At the PBEsol level, a Gd-on-Lu substitution (Gd_Lu) in LuFrS₂ (No. 194) (1 in 8) shows a lattice constant a of 3.984 Å, a lattice constant c of 16.09 Å, a mean distance from the doped site to its 6 nearest neighbours of 2.754 Å and a change in volume per atom of 0.819 %.